strontium thioindate (SrIn2S4) (space group Fddd), Li replacing Sr (Li_Sr), 8b position, fractional coordinates 0.12, 0.12, 0.62 by r²SCAN+rVV10 with HSE06 band edges (remark: further charges may be stable) → zero-phonon energy for electron capture at a centre of charge 0 2.53 eV, Franck–Condon shift for electron capture at charge 0 0.64 eV, average phonon energy for electron capture in charge state 0 22 meV, S (Huang–Rhys, lower bound) for e⁻ capture at q = 0 29.3, classical energy barrier to non-radiative electron capture by the defect in charge state 0 1.39 eV, E_em (radiative e⁻ capture, initial charge 0) 1.89 eV
AlYBa2Se5 (space group P-1), Zr replacing Y (Zr_Y) by r²SCAN+rVV10 with HSE06 band edges (remark: further charges may be stable) → number of unpaired electrons in the +1 charge state 0.00, number of unpaired electrons in the 0 charge state 1
shcherbinaite (divanadium pentoxide), Co replacing vanadium (Co_V) by r²SCAN+rVV10 with HSE06 band edges (remark: further charges may be stable) → (4+/3+) transition level above the valence band 0.65 eV, (4+/3+) transition level below the conduction band 2.61 eV, (3+/2+) triple donor level above the valence band 1.33 eV, (3+/2+) triple donor level below the conduction band 1.93 eV, (2+/0) transition level above the valence band 1.66 eV, (2+/0) transition level below the conduction band 1.60 eV
Si2(CN2)N2 (space group Aea2), S on N's site, site 8b at 0.03 0.09 0.06 by r²SCAN with HSE06 band edges → (+/0) donor level above the valence band 2.62 eV, (+/0) donor level below the conduction band 3.15 eV, (0/−) acceptor level above the valence band 3.70 eV, (0/−) acceptor level below the conduction band 2.07 eV
Ba5V1.25Cr3.75O14 (space group C2/m), chemically disordered alloy by r²SCAN+U (remark: The cell didn't keep the structure that is given, since the atoms of one kind of site moved 0.09 Å together, so its values are those of a distorted form) → average length of the vanadium–oxygen bonds in this structure 1.89 Å, average length of the chromium–oxygen bonds in this structure 1.93 Å
Ti3W(PO4)6 (space group R3), C on O's site, site 9b at 0.18 0.72 0.83 by HSE06 (remark: further charges may be stable) → (+/0) donor level above the valence band 2.97 eV, (+/0) donor level below the conduction band 0.96 eV, (0/−) acceptor level above the valence band 3.57 eV, (0/−) acceptor level below the conduction band 0.36 eV
hafnium iodide (HfI4) (space group C2/c), I monovacancy (V_I), at (0.05, 0.37, 0.12), Wyckoff 8f by r²SCAN+rVV10 with HSE06 band edges → 0–0 transition energy for hole capture starting from charge state 0 1.89 eV, reorganisation energy λ for hole capture by a centre of charge 0 0.59 eV, average vibrational quantum for hole capture by a center of charge 0 14 meV, HR factor S, lower limit (h⁺ capture, charge state 0) 41.6, classical hole capture barrier (q = 0) 0.72 eV, emission maximum assuming radiative hole capture by a center of charge 0 1.30 eV
Ba3MnSn2O9 (space group P-3m1), (0001) surface, ending in Sn over BaO3, from the bulk band edges by r²SCAN+U → electron affinity χ 4.60 eV
FeBaKO3(010) surface (space group Cmce), outermost layer K, subsurface O, from the bulk band edges by r²SCAN+U → ionisation energy 3.32 eV
GaZnAgS3 (space group Cm), interstitial H (H_i), growth conditions giving the lowest defect formation energy by r²SCAN with HSE06 band edges → defect formation energy with E_F halfway between the VBM and CBM 1.35 eV
C14H14MnN10 (space group P21/c), (100) surface, ending in N over N, N (out of HN) and Mn, from the bulk band edges by HSE06 → ionisation energy 6.94 eV
triclinic tungstia, interstitial Cu (Cu_i) by r²SCAN with HSE06 band edges (remark: further charges may be stable) → number of unpaired electrons in the +3 charge state 0.00, number of unpaired electrons in the +2 charge state 1, number of unpaired electrons in the +1 charge state 0.00